Calculated properties

## wurtzite GaN (P63mc), Li on Ga's site next to Sc on Ga's site, charge -2, Cs symmetry, local vibrational mode: the 6th highest of 9, mainly a stretch of N-Li, in a phonon gap
r2SCAN results
fractional contribution of the defect's lithium atom to the kinetic energy of the mode: 0.47
fractional contribution to the kinetic energy of the mode from one nitrogen atom located 2.05 Å from the defect lithium: 0.36
fractional contribution to the kinetic energy of the mode from one nitrogen atom located 2.03 Å from the defect lithium: 0.05
angle between the c axis and the displacement of the defect Li atom: 44 deg